Computed values

PBEsol on r²SCAN geometries run on HF-treated Si(110) (starting termination of one H per top Si, uptake of 3.2 HF per nm²), recoil ejection of SiH2F from the surface, entire SiH2F fragment knocked perpendicularly away from the surface, initially held by 1 Si–Si bond with its Si atom 0.95 Å lower than the highest atom, lateral cell area 1.25 nm², 0 K (remark: the same calculation in r2SCAN missed its lab check on differences between elements' cohesive energies) finished: energy cost of removing a neutral SiH2F group with both fragment and surface held rigid = 3.14 eV
r2SCAN run on initially bare amorphous HfO2, then modified (added HF: 15.1 per nm²), recoil ejection of HfF3 from the surface, kick along the outward normal to the group HfF3 as a whole, which has 3 Hf-F bonds to the surface and whose Hf lies 1.54 Å below the highest atom, 1.19 nm² cell at 0 K (remark: not checked against measurements; a learned potential made the glass) finished: energy cost of removing a neutral HfF3 group with both fragment and surface held rigid = 11.00 eV